DFT results

TiHfCN (P4/mmm) was studied in MACE-MPA-0 (machine-learned potential), where its V/N equals 11 Å3/atom.
Within LDA, RuCoNi₂Al₄ (R3̄m) (+1.6% (0001) biaxial strain, out-of-plane dimension fixed) is found to have a density of electronic states g(E) within roughly 0.2 eV on either side of the Fermi level of 0.695 states/eV per atom and a highest spin magnetic moment among all atomic sites of 0.003 Bohr magnetons.